1. rock-salt HfN(100) slab (space group Fm-3m), slab: large: r2SCAN meta-GGA (r2SCAN) adsorption energy for *H -0.70 eV
2. cubic Tl<sub>2</sub>Rh<sub>2</sub>O<sub>7</sub> (thallium rhodium oxide) (space group Fd-3m): r2SCAN computed band gap E<sub>g</sub> 0.00 eV
3. triclinic Ag<sub>7</sub>NiAl<sub>8</sub>Te<sub>15</sub>I(11-1) slab (space group P1), without spin polarization: r2SCAN γ<sub>surf</sub> 0.29 J/m^2
4. trigonal TiNbMo intermetallic (space group P3m1): r2SCAN bulk modulus B 179 GPa
5. KAgTe (space group P63/mmc): r2SCAN+rVV10 density ρ 4.95 g/cm³, formation energy with respect to competing phases -32 meV per atom, cohesive energy E<sub>c</sub> 2.94 eV/atom
6. Pt6CuSi (space group Fm-3m): r2SCAN magnetization M 0.00 Bohr magnetons per atom
7. tetragonal ordered ScSb<sub>0.5</sub>As<sub>0.5</sub> (space group P4/nmm): r2SCAN density ρ 5.17 g/cm³, formation energy with respect to competing phases 37 meV per atom, cohesive energy E<sub>c</sub> 4.69 eV/atom, total DOS at the Fermi energy 0.14 per eV per atom
8. cubic Hf<sub>3</sub>W<sub>3</sub>N (hafnium tungsten nitride) (space group Fd-3m): r2SCAN bulk modulus B 214 GPa
9. rhombohedral TiVB<sub>2</sub>C (space group R-3m): LDA enthalpy of formation -0.89 eV/atom
10. orthorhombic HfTi<sub>2</sub>N<sub>3</sub> (hafnium titanium nitride) (space group Cmmm): r2SCAN density ρ 8.48 g/cm³, formation energy with respect to competing phases 35 meV per atom, cohesive energy E<sub>c</sub> 6.92 eV/atom, total DOS at the Fermi energy 0.38 per eV per atom
11. tetragonal La<sub>5</sub>LuSi<sub>12</sub>N<sub>22</sub> (space group P4nc): HSE06 atomic volume 12.4 Å^3/atom
12. monoclinic Al<sub>4</sub>B<sub>6</sub>O<sub>15</sub> (space group P2<sub>1</sub>): r2SCAN+rVV10 enthalpy of formation -2.83 eV/atom
13. orthorhombic ordered Mg<sub>0.2</sub>Zn<sub>0.8</sub>Se (space group Pmn2<sub>1</sub>): r2SCAN enthalpy of formation -0.95 eV/atom
14. rhombohedral Rh<sub>4</sub>Ge<sub>3</sub>Sb<sub>6</sub>Se<sub>3</sub> (space group R-3): r2SCAN+rVV10 bulk modulus B 95 GPa
15. Ba3PbBi4O12 (space group P1): r2SCAN magnetization M 0.00 Bohr magnetons per atom
16. monoclinic Ag<sub>2</sub>HgSnTeS<sub>3</sub>(11-1) slab (space group Cm): r2SCAN+rVV10 (remark: perhaps lowered by a distortion) γ<sub>surf</sub> 0.43 J/m^2
17. tetragonal TiWMn<sub>2</sub>Fe<sub>2</sub>Si<sub>2</sub>(102) slab (space group I-42d), without spin polarization: r2SCAN electron work function 4.61 eV
18. tetragonal Ba<sub>2</sub>SrSi<sub>4</sub> (barium strontium silicide) (space group P4<sub>2</sub>/mnm): r2SCAN enthalpy of formation -0.49 eV/atom
19. tetragonal Ag<sub>2</sub>CdGeO<sub>4</sub> (space group I-42m): r2SCAN density ρ 6.44 g/cm³, formation energy with respect to competing phases 64 meV per atom, cohesive energy E<sub>c</sub> 3.78 eV/atom
20. orthorhombic BiAsTe<sub>3</sub> (space group Fdd2): HSE06 computed minimum vertical gap between the valence and conduction bands 0.77 eV
21. rhombohedral Ba<sub>2</sub>LuMgH<sub>3</sub>O<sub>3</sub> (space group R3m): HSEsol atomic volume 14.6 Å^3/atom
22. orthorhombic ScBO<sub>3</sub> (space group Cmcm): r2SCAN enthalpy of formation -3.25 eV/atom
23. α-AlF<sub>3</sub>: evGW0 from r2SCAN E<sub>g</sub>^dir (evGW₀) 14.30 eV [experiment: band gap 11.0 eV (approximate value)]
24. CaTh4N4 (space group P2/m): r2SCAN computed band gap E<sub>g</sub> 0.00 eV